DFT results

* Bi2SbS3 [P-3m1], temperature: 300, bands: hse06, doping: 20: Boltzmann transport at a constant relaxation time (r2SCAN's bands fitted to HSE06's, with spin-orbit coupling) constant-relaxation-time thermoelectric power for 10²⁰ electrons/cm³ at 300 K -5 uV/K, conductivity effective mass at an electron concentration of 10²⁰ cm⁻³ and 300 K 0.48 m₀, n-type N_v*K* at 300 K and a carrier density of 10²⁰ cm⁻³ 0.8, CRTA Seebeck coefficient α at a p-type carrier density of 10²⁰ cm⁻³ and 300 K 13 uV/K, conductivity effective mass at a hole concentration of 10²⁰ cm⁻³ and 300 K 1.02 m₀, p-type Fermi surface complexity factor N_v*K* at 10²⁰ cm⁻³ and 300 K 1.9
* Hf4Te3Se5 [R3m, #160]: Boltzmann transport at a constant relaxation time (r2SCAN's bands fitted to HSE06's, with spin-orbit coupling) constant-relaxation-time thermoelectric power for 10²⁰ electrons/cm³ at 300 K -70 uV/K, conductivity effective mass at a hole concentration of 10²⁰ cm⁻³ and 300 K 0.45 m₀, CRTA Seebeck coefficient α at a p-type carrier density of 10²⁰ cm⁻³ and 300 K 52 uV/K, n-type power factor anisotropy at 300 K (best-axis peak over worst-axis value at the same doping) 1.2, peak σS² along the most favourable axis relative to σS² along the least favourable axis at equal p-type doping (300 K) 1.7, n-type N_v*K* at 300 K and a carrier density of 10²⁰ cm⁻³ 1.6
* La5Ge3N [P63/mcm, #193], temperature: 300, bands: hse06, doping: 20: Boltzmann transport at a constant relaxation time (r2SCAN's bands fitted to HSE06's, with spin-orbit coupling) constant-relaxation-time thermoelectric power for 10²⁰ electrons/cm³ at 300 K -99 uV/K, conductivity effective mass at an electron concentration of 10²⁰ cm⁻³ and 300 K 0.40 m₀, n-type N_v*K* at 300 K and a carrier density of 10²⁰ cm⁻³ 5.9, doping-optimized n-type power factor at 300 K for a 10 fs scattering time 11.6 μW/(cm K²), doping-optimised n-type power factor along the most favourable axis at 300 K for a 10 fs scattering time 14.4 μW/(cm K²), n-type power factor anisotropy at 300 K (best-axis peak over worst-axis value at the same doping) 1.9
* CaSnBi2 [I-42d], temperature: 300, bands: hse06, doping: 20: Boltzmann transport at a constant relaxation time (r2SCAN's bands fitted to HSE06's, with spin-orbit coupling) constant-relaxation-time thermoelectric power for 10²⁰ electrons/cm³ at 300 K -114 uV/K, conductivity effective mass at an electron concentration of 10²⁰ cm⁻³ and 300 K 0.57 m₀, n-type N_v*K* at 300 K and a carrier density of 10²⁰ cm⁻³ 2.0, doping-optimized n-type power factor at 300 K for a 10 fs scattering time 6.7 μW/(cm K²), doping-optimised n-type power factor along the most favourable axis at 300 K for a 10 fs scattering time 7.7 μW/(cm K²), n-type power factor anisotropy at 300 K (best-axis peak over worst-axis value at the same doping) 1.4
* cubic antiperovskite Ca3GeO, temperature: 300, bands: hse06, doping: 20: Boltzmann transport at a constant relaxation time (r2SCAN's bands fitted to HSE06's, with spin-orbit coupling) constant-relaxation-time thermoelectric power for 10²⁰ electrons/cm³ at 300 K -54 uV/K, conductivity effective mass at an electron concentration of 10²⁰ cm⁻³ and 300 K 0.23 m₀, n-type N_v*K* at 300 K and a carrier density of 10²⁰ cm⁻³ 2.2, doping-optimized n-type power factor at 300 K for a 10 fs scattering time 4.7 μW/(cm K²), doping-optimised n-type power factor along the most favourable axis at 300 K for a 10 fs scattering time 4.7 μW/(cm K²), n-type power factor anisotropy at 300 K (best-axis peak over worst-axis value at the same doping) 1.0
* La2BiO2 [Cmcm, #63], temperature: 300, bands: hse06, doping: 20: Boltzmann transport at a constant relaxation time (r2SCAN's bands fitted to HSE06's, with spin-orbit coupling) constant-relaxation-time thermoelectric power for 10²⁰ electrons/cm³ at 300 K -7 uV/K, conductivity effective mass at an electron concentration of 10²⁰ cm⁻³ and 300 K 0.38 m₀, n-type N_v*K* at 300 K and a carrier density of 10²⁰ cm⁻³ 9.6, CRTA Seebeck coefficient α at a p-type carrier density of 10²⁰ cm⁻³ and 300 K 123 uV/K, conductivity effective mass at a hole concentration of 10²⁰ cm⁻³ and 300 K 0.14 m₀, p-type Fermi surface complexity factor N_v*K* at 10²⁰ cm⁻³ and 300 K 36.0
* Li2LaScCd2Sb4 [P-3m1, #164], temperature: 300, bands: hse06, doping: 20: Boltzmann transport at a constant relaxation time (r2SCAN's bands fitted to HSE06's, with spin-orbit coupling) constant-relaxation-time thermoelectric power for 10²⁰ electrons/cm³ at 300 K -175 uV/K, conductivity effective mass at an electron concentration of 10²⁰ cm⁻³ and 300 K 0.41 m₀, n-type N_v*K* at 300 K and a carrier density of 10²⁰ cm⁻³ 8.1, doping-optimized n-type power factor at 300 K for a 10 fs scattering time 21.2 μW/(cm K²), doping-optimised n-type power factor along the most favourable axis at 300 K for a 10 fs scattering time 30.8 μW/(cm K²), n-type power factor anisotropy at 300 K (best-axis peak over worst-axis value at the same doping) 14.7
* stannite-type Cu2ZnGeTe4, temperature: 300, bands: hse06, doping: 20: Boltzmann transport at a constant relaxation time (r2SCAN's bands fitted to HSE06's, with spin-orbit coupling) constant-relaxation-time thermoelectric power for 10²⁰ electrons/cm³ at 300 K -58 uV/K, conductivity effective mass at an electron concentration of 10²⁰ cm⁻³ and 300 K 0.27 m₀, n-type N_v*K* at 300 K and a carrier density of 10²⁰ cm⁻³ 1.9, doping-optimized n-type power factor at 300 K for a 10 fs scattering time 3.7 μW/(cm K²), doping-optimised n-type power factor along the most favourable axis at 300 K for a 10 fs scattering time 4.1 μW/(cm K²), n-type power factor anisotropy at 300 K (best-axis peak over worst-axis value at the same doping) 1.4